{"formula": "trigonal Cd₄Se₃Te", "sg": "P3m1", "case": "+2.4% biaxial strain in the (0001) plane, other dimensions held", "xc": "HSE06", "calculated direct gap E_g,dir [eV]": 0.900}
{"formula": "Cu3VSeS3", "sg": "R3m", "case": "+2.25% biaxial strain in the (0001) plane", "xc": "PBEsol", "calculated direct gap E_g,dir [eV]": 1.321}
{"formula": "La2SSe2", "sg": "P-6m2", "case": "-0.5% biaxial strain in the (10-10) plane", "xc": "LDA", "calculated direct gap E_g,dir [eV]": 1.358}
{"formula": "trigonal In₃GaSe₄", "sg": "P3m1", "case": "-0.5% uniaxial strain along [0001]", "xc": "PBE0@PBE", "calculated direct gap E_g,dir [eV]": 1.588}
{"formula": "AgLiClBr", "sg": "P3m1", "case": "+3% biaxial strain in the (10-10) plane", "xc": "HSE06@PBE", "calculated direct gap E_g,dir [eV]": 3.316}
{"formula": "Ruddlesden-Popper Sr₂TiO₄", "xc": "RPBE", "calculated direct gap E_g,dir [eV]": 2.185}
{"formula": "tetragonal W₃MoO₁₂", "sg": "P4", "case": "-1.2% biaxial strain in the (100) plane", "xc": "AM05", "calculated direct gap E_g,dir [eV]": 0.611}
{"formula": "BiSb₅Te₉", "case": "2D form", "xc": "PBE0@PBE", "calculated direct gap E_g,dir [eV]": 1.744}